Computed values

SnThRb$_2$S$_4$ (space group P2/m), V$_{\mathrm{S}}^{0}$ defect (next to 1 Sn and 2 Th), supercell of 32 atoms by DFT-HSE06 → average outward breathing displacement of the defect's nearest neighbours -0.165 Å, maximum displacement of a host atom from its unrelaxed position 0.787 Å
Ti$_3$Si$_4$C$_7$ (space group R3m), Ge$_{\mathrm{C}}$ defect (site 3 of 7), doped with 14.3% germanium by DFT (LDA) → computed gap between the highest occupied and lowest unoccupied levels 0.000 eV